Simulation summary

## ordered Sr₀.₅Ca₀.₅LaPd₂As₂ in C2/m, no. 12
r2SCAN results
average distance between Sr and its 12 nearest neighbours: 3.276 Å
average distance between Ca and its 12 nearest neighbours: 3.257 Å